- InBNAs (space group R3m): DFT-PBEsol enthalpy of formation -0.13 eV/atom
- CuRhAl2 (space group P4/mmm): DFT-PBEsol calculated bandgap 0.00 eV
- NiAs-type nickel(II) telluride (space group No. 194): DFT (r2SCAN) elastic Debye temperature θD 256.2 K
- TiNb2N3 (space group No. 187): DFT (r2SCAN) enthalpy of formation -1.42 eV/atom
- MoRu3 (space group No. 187): DFT (r2SCAN) 300 K lattice-scattering resistivity in the basal plane 16.19 micro-ohm cm, e-ph resistivity at room temperature (I ∥ c) 22.77 micro-ohm cm, electron-phonon coupling constant λ 0.817, mean free path of electrons at room temperature 4.018 nm
- CoGa (space group No. 221), cell parameters taken from RuGa: DFT (LDA) magnetization M 0.00 Bohr magnetons per atom
- TiRuAgGa (space group No. 119): DFT (r2SCAN) product of resistivity and electron mean free path in the ab plane 9.491 10⁻¹⁶ Ω m², c-axis resistivity–mean free path product 16.52 10⁻¹⁶ Ω m²
- cassiterite (stannic oxide), at a pressure of 12 GPa: DFT-PBEsol unit-cell edge length a 4.665 Å, lattice parameter c 3.185 Å, mass density 7.221 g/cm³, mean distance to the closest neighbouring atom 2.016 Å, shortest O–neighbor distance in the first coordination shell 2.016 Å, distance from oxygen to the furthest atom in its first coordination sphere 2.045 Å [lab value: SnO2 (tetragonal, P42/mnm) at ambient pressure: a = 4.737, c = 3.186 Å, density = 7 g/cm³]
- antifluorite magnesium silicide, biaxial ε∥ = +0.5%, (110) plane: hybrid DFT (HSE06) calculated minimum direct band gap 2.499 eV [lab value: unstrained Mg2Si (Fm-3m): smallest direct gap = 2.17 eV]
- perovskite KMgF3 (space group Pm-3m): hybrid DFT (HSE06) calculated bandgap 9.53 eV
- MoCo2Al (space group P4/mmm), on the lattice of NbCo2Al: DFT-PBEsol 300 K lattice-scattering resistivity in the basal plane 18.95 micro-ohm cm, e-ph resistivity at room temperature (I ∥ c) 11.20 micro-ohm cm, mean free path of electrons at room temperature 9.946 nm
- NaMgAs (space group No. 129), (001) plane strained biaxially by +2%, remaining dimensions unchanged: DFT-PBEsol strain energy 3.933 meV per atom, average in-plane stress (tensile positive) 1.549 GPa
- fluorite-type mercury(II) fluoride, at a pressure of 1.5 GPa: DFT-PBEsol CBM effective mass 0.26 mₑ
- BeHgS2 (space group No. 156): DFT (LDA) hole effective mass (harmonic mean over directions) 0.358 mₑ
- Sn2GeSi (space group No. 115), biaxial ε∥ = +3.6%, (001) plane: SevenNet-l3i5 (machine-learned potential) mean atomic volume 28.9 A^3/atom
- AgNi2Sn (space group No. 225): MACE-MPA-0 (machine-learned potential) mean atomic volume 14.7 A^3/atom